Within PBEsol on HSE06 geometries, F on C's site next to vanadium (V, which isn't a vacancy) on Si's site in 4H-SiC (space group P63mc) (4H polytype, charge -1, spin 3/2, on the hexagonal site of Si and the quasi-cubic site of C, about Cs symmetry, nucleus: C with 3 Si at 1.84 to 1.85 Å and 1 V at 2.13 Å, 2.13 Å from the atom with the most spin, mean of 2 alike) is found to have an isotropic HFCC for ¹³C of -6.61 MHz, a dipolar ¹³C hyperfine coupling constant T (A∥ = a_iso + 2T) of -0.50 MHz and a Voronoi spin population of the atom of 0.022 electrons.

Within DD-PBE0, Si self-diffusion along the Σ5 (001) twist grain boundary in diamond-cubic Si (charge 0) (remark: not checked against measurements) is found to have an activation energy Q for diffusion parallel to [310], incl. any defect formation of 3.24 eV and an activation energy Q for diffusion parallel to [-130], incl. any defect formation of 3.37 eV.

A surface Hf atom (bonded to 4 O and 2 F, and to O of the adsorbate; 1.0 Å below the adsorbate-free surface's top heavy atom) beside intact adsorbed iPrOH on fluorinated m-HfO2(001) with 7.6 bridging F/nm² (adsorption density 0.95 nm⁻²) was studied in HSE06 ΔSCF on r2SCAN+rVV10 geometries (remark: its lab check passed, but had no case like this; one of several forms of this termination; the surface is metastable, as it has a lower form; its calibration, in a metal, may not carry over; less sure for a transition metal in a compound), where its Hf 4f7/2 BE (vs. E_vac of the adsorbate-free surface, one-point calibration to experiment) equals 22.73 eV.

Within optB88-vdW//rev-vdW-DF2, C adatom on Al-terminated NiAl(100) (remark: the same calculation in rev-vdW-DF2 missed its lab check) is found to have a formation energy (reference species: CH4(g), H2(g)) of 0.96 eV.

A P-on-Ga antisite defect in 3C-GaP (N↑ − N↓ equivalent to 0 μB at q = +2 and 1 μB at q = +1) was studied in HSE06 + one-dimensional multiphonon theory (remark: such values missed their lab check badly, and real capture can be far faster), where its hole capture cross-section σp at 300 K via direct multiphonon emission, defect charge q = +1 before capture equals 6e-19 cm², its hole capture cross-section σp at 150 K via direct multiphonon emission, defect charge q = +1 before capture equals 9.6e-21 cm², its hole capture cross-section σp at 450 K via direct multiphonon emission, defect charge q = +1 before capture equals 4.6e-18 cm², its hole capture coefficient Cp at 300 K by direct multiphonon capture, initial charge state +1 equals 8.6e-12 cm³/s and its local Arrhenius activation energy of the cross-section for capturing a hole at charge +1, near 300 K equals 0.14 eV.

Within RPBE on r2SCAN geometries, substitutional K on the Si site in cubic NiSi2 (space group No. 225) (rich limits from the elemental reference phases or the onset of spontaneous vacancy formation, neglecting secondary compound phases) (remark: not checked against measurements) is found to have a defect formation energy of dissolved K, Ni-rich chemical potentials, bulk K reference of 3.93 eV and a defect formation energy of dissolved K, Si-rich chemical potentials, bulk K reference of 4.40 eV.

the dissociation of adsorbed AlH(CH3)2Cl into adsorbed Al(CH3)2Cl and H on the Al/Ru-terminated RuAl(110) surface was studied in optB88-vdW//rev-vdW-DF2 (remark: this method puts whole depositions too far uphill), where its energy change of the surface reaction, each species adsorbed on its own equals -0.54 eV.

Within DFT (PBEsol), a single Si atom adsorbed on Nb(110) (remark: the same calculation in r2SCAN+rVV10 missed its lab check on barriers) is found to have an adatom migration barrier for hopping in the most favourable direction of 0.543 eV.

Within RPBE//rev-vdW-DF2, the reaction (CH3)2NNH2* → N(CH3)2* + NH2* on Mo(110) precovered with 1.8 CH2CHCHCH2 per nm² (1.12 nm² cell) (remark: the layer has a lower arrangement that the search missed) is found to have a reaction barrier measured from the adsorbed reactant of 0.15 eV and a TS energy shift, covered minus clean surface, gas-referenced of 0.34 eV.

A N vacancy neighboring substitutional Ga on the Al site in wurtzite AlN (space group No. 186) (overall spin moment 0 μB when the defect charge is -1, 1 μB when it is -2, metastable arrangement when it is -1) was studied in HISS (remark: a lower electronic state was found; such values missed their lab check), where its structural relaxation energy of the q = -1 state from the atomic positions of the q = -2 state equals 0.90 eV, its Huang–Rhys factor in charge state -1, starting from the geometry of charge state -2 equals 25, its effective phonon frequency ħΩ for charge state -1 in the -1/-2 configuration coordinate diagram equals 30 meV, its structural relaxation energy of the q = -2 state from the atomic positions of the q = -1 state equals 1.00 eV, its Huang–Rhys factor in charge state -2, starting from the geometry of charge state -1 equals 24 and its effective phonon frequency ħΩ for charge state -2 in the -1/-2 configuration coordinate diagram equals 36 meV.

the dissociation of adsorbed TiF4 into adsorbed TiF3 and F on the Si/Ti-terminated Ti5Si3(0001) surface was studied in rev-vdW-DF2 (remark: this method puts whole depositions too far uphill; the program warned about an electronic state), where its energy change of the surface reaction, each species adsorbed on its own equals -1.25 eV.

An O atom (bonded to 1 In, 1 Ga and 2 Zn; 3.04 Å from the defect) at an O vacancy with one H 2.8 Å away (charge -1; as H on metal; the missing O was bonded to 3 In; the metals nearest to the vacant site are In at 1.9 Å, In at 2.0 Å, In at 2.5 Å, In at 3.1 Å and In at 3.2 Å) in a-InGaZnO (In:Ga:Zn = 4:2:3) was studied in r2SCAN meta-GGA (remark: such values missed their lab check; a learned potential made the glass; metals trap two of the electrons, and in HSE06 such forms are almost never as stable as charge +1), where its ¹⁷O quadrupole coupling constant (C_Q) equals -2.67 MHz and its EFG tensor asymmetry equals 0.56.

Within optB88-vdW//rev-vdW-DF2, SiHCl3* ⟶ SiCl3* + H* on the Si-terminated ZrSi2(021) surface (c < a < b) (remark: not checked against measurements) is found to have an energy change of the surface reaction, each species adsorbed on its own of -1.21 eV.

Within r2SCAN+rVV10, the reaction O-La(iPrCp)2* + H2O → O-La(iPrCp)(OH)* + iPrCpH (co-reactant's ligand exchange; following O-H* + La(iPrCp)3 → O-La(iPrCp)2* + iPrCpH; the grafted La is bonded to one O and two OH of the surface) on hydroxylated hexagonal La2O3(0001) at a coverage of 10.0 OH per nm² (1.20 nm² supercell) (remark: this method missed its lab check on barriers; the barrier may be largely the molecule's release from another site; the path ends above the lowest product, and the step's own rise may be far lower) is found to have a maximum uphill energy along the full pathway through desorption, from any state to any later one of 1.75 eV.

Within ωB97M-V//r2SCAN+rVV10, the reaction Hf(acac)2* + F* + Sn(acac)2(g) → Hf(acac)3* + SnF(acac)(g) at a top Hf atom (originally bonded to 6 F) on HfF4 (-111) (1.78 nm² supercell) (remark: not checked against measurements; a state may be metastable) is found to have a reaction energy ΔE for taking up the ligand of 0.24 eV.

Within TASK on r2SCAN+rVV10 geometries, a short-circuited metal-ferroelectric-metal capacitor with (001)-oriented Pca21 Hf0.5Zr0.5O2 and RuAl(110) electrodes (8 cation planes thick, ordered alloy, CsCl-type RuAl strained to fit the film, abrupt single-domain model, polarization counted from cubic fluorite, with 1/2 O added and 1/2 H added for each outermost cation at its top interface, at the top electrode) (remark: the same calculation in r2SCAN+rVV10 missed its lab check; includes any change in the interface's bonding) is found to have an electron barrier with polarization pointing away from the electrode minus that with it pointing toward the electrode of -0.18 eV.

Substitutional As on the B site in zincblende BN (charge state +2) was studied in r2SCAN + T-matrix (remark: not checked against measurements; the defect's scattering is probably a little low; a charged defect's resonance can depend on the cell's size), where its lowest resonance frequency of phonon scattering from scattering phase shifts, sharp and broad resonances alike equals 8.3 THz.

The reaction O-W(NtBu)2(NMe2)* + H2O + H2O → O-W(NtBu)2(OH)* + HNMe2 + H2O (co-reactant's ligand exchange; following O-H* + W(NtBu)2(NMe2)2 → O-W(NtBu)2(NMe2)* + HNMe2; the grafted W is bonded to one O of the surface) on SiO2(101) (α-cristobalite, 4.9 single silanols/nm²) (cell area 1.63 nm²) was studied in RPBE//r2SCAN+rVV10 (remark: r2SCAN+rVV10 missed its lab check on barriers), where its ΔE‡ relative to the adsorbed reactants equals 0.89 eV, its ΔE‡ relative to separated reactants equals 0.86 eV, its reverse activation energy relative to the adsorbed products equals 1.08 eV and its maximum rise in energy from any state to a later one on the full reaction and desorption profile equals 0.89 eV.

Within PW6B95-D3(BJ)//ωB97X-D3(BJ), the reactant-side complex (gas-phase protolysis, WO(OH)3Cl + H2O → WO(OH)4 + HCl) (singlet spin state) (remark: not checked against measurements) is found to have a H − H(separated reactants) at 298 K of -50.5 kJ/mol.

the decomposition of surface-bound WO(C6H6) to surface-bound W(C6H6) and oxygen adatom on W(110) was studied in harmonic transition-state theory on rev-vdW-DF2 (remark: this method missed its lab check on barriers; an adsorbate's ring lies on the surface, and has nearly left its metal; the barrier may be far too high, as the path may not begin at the reactant's lowest pose), where its log₁₀ of the forward rate constant kf (s⁻¹) at 200 °C equals 1.9, its log₁₀ of the forward rate constant kf (s⁻¹) at 300 °C equals 3.9, its log₁₀ of the forward rate constant kf (s⁻¹) at 400 °C equals 5.3 and its log10 kb (s⁻¹ per site, unit coverages) at 300 °C equals 4.1.

SiBr3N(CH3)2* on TiSi2(131) (C54 phase, Si/Ti termination, cell with a < b < c) was studied in rev-vdW-DF2 (remark: this method missed its lab check; some starts fell apart, so it may be short-lived), where its Ead (negative = bound) equals -1.36 eV and its formation energy relative to CH4(g), NH3(g), SiH4(g), HBr(g) and H2(g) equals -2.31 eV.

Within rev-vdW-DF2//r2SCAN+rVV10, the etch step (*Ge)(*Si)(*SiF)GeF + H(g) → (*Si)(*SiF)GeHF + *Ge• (H• breaking the Ge-Ge back bond) on Si0.5Ge0.5(100)-2×1 with one F saturating the dangling bond of each dimer atom (at a site with one Ge that starts bonded to F at 1.75, Si at 2.40, Si at 2.47 and Ge at 2.43 Å, whose 2.43 Å bond breaks, 1.22 nm² cell) (remark: not checked against measurements; one random arrangement of the alloy) is found to have an energy of the product state with respect to the non-interacting reactants of -1.22 eV and a reaction energy from separated reactants to product at the most favorable site found of -1.36 eV.

Within r2SCAN molecular dynamics, the recoil ejection of O from the surface of bare anatase TiO2(001) (1.28 nm² slab at 0 K, O launched at 10.17 eV along the outward normal from 0.01 Å below the top atom, 2 bonds to substrate Ti, single run) is found to have a potential energy gain after 4.93 fs of 0.94 eV, a potential energy gain after 10.32 fs of 3.16 eV, a potential energy gain after 15.59 fs of 5.12 eV, a potential energy gain after 23.34 fs of 6.50 eV, a potential energy gain after 32.7 fs of 7.10 eV and a potential energy gain after 43.88 fs of 7.24 eV.

An O atom (bonded to 2 In and 2 Zn; 3.63 Å from the defect) at an O vacancy holding one H (charge +1; as H on metal; the missing O was bonded to 3 In and 1 Zn; nearest metals Zn at 2.0 Å, In at 2.3 Å, In at 2.4 Å, In at 2.8 Å and In at 2.8 Å) in amorphous In-Ga-Zn oxide (In:Ga:Zn = 5:1:6) was studied in LAK on r2SCAN geometries (remark: such values missed their lab check; a learned potential made the glass), where its ¹⁷O quadrupole coupling constant (C_Q) equals 2.42 MHz.

An N atom (bonded to 2 C and Si) of intact adsorbed SiH2(NEt2)2 on a-InGaZnO4 with OH coverage of 6.9 nm⁻² (adsorption density 0.43 nm⁻²) was studied in r2SCAN ΔSCF on r2SCAN+rVV10 geometries (remark: not checked against measurements; one small patch, and a learned potential made the glass; the surface is metastable, as it has a lower form; at best metastable, as a reacted form is lower; a bond of the surface opens), where its N 1s binding energy shift with respect to N bonded to 2 C and Si in vapour-phase SiH2(NEt2)2 equals -1.04 eV, its initial-state part of the N 1s shift (relative to N bonded to 2 C and Si in gaseous SiH2(NEt2)2) equals -0.09 eV and its final-state (screening) part of the N 1s shift (relative to N bonded to 2 C and Si in gaseous SiH2(NEt2)2) equals -0.95 eV.

Si-H scission in the SiGe cluster model Si(GeH3)3-H by HF in the presence of H3O⁺ in water (3 additional explicit water molecules, 1 M preassociated etchant, direct pathway without adduct formation) was studied in PBE0-D3(BJ)/SMD//B3LYP-D4 (remark: this method missed its lab check), where its ΔG‡(25 °C, largest rise from reactants or any earlier minimum) equals 108.6 kJ/mol and its log10(k_Eyring/s⁻¹) per bond at 25 °C with 1 mol/L pre-associated etchant equals -6.2.

surface-bound BH on the (100) facet of iridium (supercell area of 1.19 nm²) was studied in r2SCAN+rVV10//rev-vdW-DF2, where its E_f per adsorbate at 14.3 nm⁻² (average, referenced to BH3(g) and H2(g)) equals -2.40 eV, its E_f per adsorbate at 15.9 nm⁻² (average, referenced to BH3(g) and H2(g)) equals -2.29 eV and its E_f per adsorbate at 21.0 nm⁻² (average, referenced to BH3(g) and H2(g)) equals -1.89 eV.

Within TASK, vacant O site near the boundary between non-crystalline La2O3 and non-crystalline SiO2 (a-La2O3 side, 6.1 Å from interface 1, site with 4 La nearest neighbors) (remark: one site in one model; includes a wider rearrangement of the stack; not converged with the cell's size; the same calculation in HSE06 missed its lab check) is found to have an effective correlation energy U for defect charge q = 0 of -0.57 eV.

atomic Br adsorbed on Al-terminated γ-TiAl(110) precovered with 7.3 Br per nm² (supercell area of 1.37 nm²) was studied in RPBE//rev-vdW-DF2 (remark: the same calculation in rev-vdW-DF2 missed its lab check on clean surfaces; the surface itself rearranges; an adsorbed state may be short-lived; the layer has a lower arrangement that the search missed; may include a further rebuilding of the surface), where its Ead (negative = bound) equals -2.60 eV.

Substitutional Mg on the Ga site neighboring substitutional F on the O site in beta-Ga2O3 (charge +1, spin 1/2, on the O site with 3 Ga at a mean 1.91 Å and the Ga site with 6 O at a mean 2.00 Å, about C1 symmetry, nucleus: Ga with 6 O at 1.93 to 2.11 Å, 2.11 Å from the atom with the most spin) was studied in PBEsol on HSE06 geometries, where its ⁶⁹Ga quadrupole coupling constant equals 14.5 MHz and its Voronoi spin population of the atom equals -0.005 electrons.

An O atom (bonded to 2 Si at 1.65 to 1.67 Å with an angle of 146°; 2.0 Å from the defect's centre; 0.1 Å into the Si from the interface) at a Si dangling bond (backed by two Si and one O) with added F (charge 0; 0.2 Å into the Si from the interface) in a stack of Al2O3/Si(001) was studied in HSE06 ΔSCF (remark: atoms' shifts narrowly missed their lab check; one small model of the interface), where its O 1s BE shift vs. the same atom without the defect equals 0.22 eV.

An O atom (bonded to 1 In, 2 Ga and 1 Zn; to 1 In, 1 Ga and 1 Zn without the defect; 2.89 Å from the defect) at an O vacancy holding one H (charge -1; as H on metal; the missing O was bonded to 1 In, 1 Ga and 2 Zn; nearest metals Zn at 1.9 Å, Zn at 2.0 Å, Ga at 2.2 Å, In at 2.2 Å and Ga at 3.4 Å) in a-InGaZnO (In:Ga:Zn = 1:4:1) was studied in HSE06 on r2SCAN geometries (remark: such values missed their lab check; a learned potential made the glass; metals trap two of the electrons, and in HSE06 such forms are almost never as stable as charge +1; includes a lasting rearrangement of the glass), where its ¹⁷O quadrupole coupling constant (C_Q) equals 3.11 MHz.